According to DFT (LDA), the (100) surface of BAl2As2Sb (space group Imm2) (5.8 Å film) has an ionization energy of 5.17 eV.
At the DFT (PBEsol) level, the (10-11) surface of InO3Sc (space group R-3) (13.2 Å film) shows an ionization energy of 6.10 eV.
At the DFT (PBE) level, a neutral antimony antisite on the bismuth site (site 2 of 3) in a sheet of Bi3SbTe6 (20-atom cell) shows an ionization energy of 5.27 eV.
According to r2SCAN+D3(BJ), the (0 1 0) surface of BiSb3SeTe5 (space group Cm) (4.3 Å film) has an ionization energy of 5.21 eV.
At the DFT (LDA) level, the (1 0 0) surface of ordered Ga0.5Al0.5As (space group Pmn21) (8.1 Å film) shows an ionization energy of 5.51 eV.
At the hybrid DFT (HSE06) level, the (11-20) surface of Cu2GaO4Sc (space group P-3m1) (7.7 Å film) shows an ionization energy of 4.94 eV.
According to TPSS, the (11-20) surface of GaAlO3 (space group R3m) (9.2 Å film) has an ionization energy of 6.77 eV.
At the hybrid DFT (HSE06) level, a two-dimensional crystal of boron nitride (BN) (space group P-6m2) (1 layer) shows an ionization energy of 6.64 eV.
At the DFT (LDA) level, the (10-10) surface of SnGe (space group P63mc) (11.1 Å film, hydrogen-capped) shows an ionization energy of 4.46 eV.
According to PBE+D4, the (110) surface of BaSrF2Cl2 (space group Imma) (8.6 Å film) has an ionization energy of 6.50 eV.
At the hybrid DFT (HSE06) level, the (1 0 0) surface of Mg2N4SiSn (space group I-4) (9.4 Å film) shows an ionization energy of 5.65 eV.
According to DFT (PBEsol), a (110) film of SiS2 (about 14 Å thick) has an ionization energy of 6.78 eV.
According to DFT (LDA), Se substituting for Cl in a sheet of AlCl3 (under +1% of biaxial strain in its plane, 4.17% Se) has an ionization energy of 7.06 eV.
According to DFT (LDA), a two-dimensional crystal of O5S3W4 (remark: doubtful) has an ionization energy of 5.49 eV.
According to HSE06@PBE, a (0001) slab of trisilicon tetranitride (Si3N4) (about 7 Å thick, with As for the outermost N) has an ionization energy of 5.86 eV.
According to DFT (PBEsol), the (110) surface of zinc-blende CdSe (space group F-43m) (17.2 Å film) has an ionization energy of 5.68 eV. Experimentally, CdSe (wurtzite, P63mc) has an ionisation energy of 6.62 eV ((110) face, photothreshold).